Simulation summary

According to GFN1-xTB (tight binding), AlIn₂P₂As (space group P3m1) (at 6 GPa) has a volume of 23 A^3/atom.

At the GGA-PBEsol level, antiperovskite SnSc₃C shows a volume of 18 A^3/atom.